the reaction Ta(CH3O)(NH3)* → Ta(NH3)* + CH3O* on N-terminated ε-TaN(10-11)
functional: optB88-vdW//rev-vdW-DF2
remark: the same calculation in rev-vdW-DF2 missed its lab check
activation energy (E_a) relative to the adsorbed reactant state: 1.10 eV

CH3C(CH)NH(ads) → CH3C(CH)N(ads) + H(ads) on Si-terminated CoSi2(111)
functional: r2SCAN+rVV10//rev-vdW-DF2
remark: the same calculation in rev-vdW-DF2 missed its lab check
activation energy (E_a) relative to the adsorbed reactant state: 1.18 eV

the reaction CHCCCH2CHC* → CHCCCHCHC* + H* on Rh(211)
functional: r2SCAN+rVV10//rev-vdW-DF2
remark: the same calculation in rev-vdW-DF2 missed its lab check; the slab's lower magnetic state isn't used
activation energy (E_a) relative to the adsorbed reactant state: 0.98 eV

surface reaction CF3C(O)2CHC(CF3)O_ads → CHC(CF3)O_ads + CF3C(O)O_ads over Ir(211)
functional: RPBE//rev-vdW-DF2
activation energy (E_a) relative to the adsorbed reactant state: 0.45 eV

reaction MoH2Cp2* → MoH2(cyclo[CCHCHCHCH])(Cp)* + H* on Si-terminated tetragonal MoSi2(112)
functional: optB88-vdW//rev-vdW-DF2
remark: the same calculation in rev-vdW-DF2 missed its lab check; the surface itself rearranges; the barrier may be too low, as DFT didn't follow the whole path; a much lower path may exist
activation energy (E_a) relative to the adsorbed reactant state: 1.30 eV
energy of the activated complex relative to the reactant in the gas phase: -0.10 eV

the reaction Al(CH3)3I* → Al(CH3)2I* + CH3* on Al-terminated θ-CuAl2(001)
functional: rev-vdW-DF2
remark: this method missed its lab check
activation energy (E_a) relative to the adsorbed reactant state: 0.36 eV

surface reaction CHNH_ads → CH_ads + NH_ads on RuAl(100), Al termination
functional: RPBE//rev-vdW-DF2
activation energy (E_a) relative to the adsorbed reactant state: 1.54 eV

the reaction CH3CH2NHCH3* → CH3CHNHCH3* + H* on Ru(10-15)
functional: rev-vdW-DF2
remark: this method missed its lab check
activation energy (E_a) relative to the adsorbed reactant state: 0.44 eV
energy of the activated complex relative to the reactant in the gas phase: -1.33 eV

the reaction Hacac* → acac* + H* on Pt(111), Hacac: acetylacetone (enol), acac: acetylacetonate
functional: RPBE//rev-vdW-DF2
remark: the reactant is unbound in this method, so this means little
activation energy (E_a) relative to the adsorbed reactant state: 0.45 eV

dissociation step Mo(NH2)(CO)5(ad) → Mo(CO)5(ad) + NH2(ad) on β-Mo2N(001) with mixed Mo/N termination
functional: rev-vdW-DF2
remark: this method missed its lab check
activation energy (E_a) relative to the adsorbed reactant state: 1.04 eV

reaction Sc(acac)* → Sc(CH3C(O)CHC(CH2)O)* + H* on Al/Sc-terminated Al3Sc(111), acac: acetylacetonate
functional: r2SCAN+rVV10//rev-vdW-DF2
remark: the same calculation in rev-vdW-DF2 missed its lab check
activation energy (E_a) relative to the adsorbed reactant state: 0.86 eV

surface reaction Ta(CH3)3Cl2_ads → Ta(CH3)2Cl2_ads + CH3_ads on TaSi2(10-12), Si termination
functional: optB88-vdW//rev-vdW-DF2
remark: the same calculation in rev-vdW-DF2 missed its lab check
activation energy (E_a) relative to the adsorbed reactant state: 0.29 eV
energy of the activated complex relative to the reactant in the gas phase: -0.80 eV

SiH2F(a) → SiH2(a) + F(a) on the Mo(321) facet
functional: RPBE//rev-vdW-DF2
activation energy (E_a) relative to the adsorbed reactant state: 0.71 eV

SiN* dissociation to N* and Si* on NiSi(111) with mixed Ni/Si termination
functional: rev-vdW-DF2
remark: this method missed its lab check
activation energy (E_a) relative to the adsorbed reactant state: 0.83 eV

AlH2F* -> AlHF* + H* on γ-TiAl(110) with Al termination
functional: r2SCAN+rVV10//rev-vdW-DF2
remark: the same calculation in rev-vdW-DF2 missed its lab check; a bond is so stretched that an adsorbate may be little more than its pieces; the slab's lower magnetic state isn't used
activation energy (E_a) relative to the adsorbed reactant state: 0.16 eV

CH3C(CH)CH(ads) → CH3CCH(ads) + CH(ads) on mixed-terminated (Al/Ir) IrAl(110)
functional: rev-vdW-DF2
remark: this method missed its lab check
activation energy (E_a) relative to the adsorbed reactant state: 1.25 eV